DFT results

W adatom on the mixed Si–W termination of C11b WSi2(103), bulk-truncated surface
functional: r2SCAN meta-GGA
remark: this method missed its lab check on pure metals' adatoms; its lowest form is W on Si's site plus Si adatom; this ideal face wouldn't be stable in equilibrium; may not be converged with the cell's size
activation energy Q for [010] diffusion, formation plus migration, at exact stoichiometry and 300 °C: 2.34 eV